At the r²SCAN level, InZr2Te4 (space group P2/m) shows a shear modulus of 17 GPa and a Young's modulus of 42 GPa.
According to r2SCAN+rVV10, CuHg3Se4 (space group I-42m) has a shear modulus of 13 GPa and a Young's modulus of 36 GPa.
According to r²SCAN, Ni5AsSe2 (space group I4/mmm) has a shear modulus of 21 GPa and a Young's modulus of 52 GPa.
According to r²SCAN, Mn8Si2B3 (space group Pmmn) has a shear modulus of 115 GPa and a Young's modulus of 275 GPa.
At the r²SCAN level, InZr4N3 (space group P6_3/mmc) shows a shear modulus of 112 GPa and a Young's modulus of 280 GPa.
At the r2SCAN+rVV10 level, SrNH (space group Pnma) shows a shear modulus of 38 GPa and a Young's modulus of 94 GPa.
At the r²SCAN level, cubic Laves phase YRh2 shows a shear modulus of 67 GPa and a Young's modulus of 176 GPa.
According to GGA-PBEsol, stannite Cu2HgSnTe4 has a shear modulus of 19 GPa and a Young's modulus of 52 GPa.
At the r²SCAN level, Cs2Pt3Se4 (space group Fmmm) shows a shear modulus of 9 GPa and a Young's modulus of 24 GPa.
At the r2SCAN+rVV10 level, anti-bixbyite Mg3N2 shows a shear modulus of 86 GPa and a Young's modulus of 208 GPa.
At the r²SCAN level, Sc6Cu2In (space group Immm) shows a shear modulus of 32 GPa and a Young's modulus of 83 GPa.
At the r2SCAN+U level, Ga2VO4 (space group Imma) shows a shear modulus of 83 GPa and a Young's modulus of 219 GPa.